[RPBE ΔSCF on r2SCAN+rVV10 geometries] adsorbate-free Cu(111), surface Cu atom (bonded to 9 Cu, and to Hf of the adsorbate; 0.3 Å below the adsorbate-free surface's top heavy atom) beside intact adsorbed HfBr4, areal coverage of 1.14 per square nanometer (remark: its lab check passed, but had no case like this): EB(Cu 2p3/2) (EF = 0, calibrated to one experimental line) = 933.35 eV, Cu 2p3/2 core-level shift with respect to the substrate line = 0.54 eV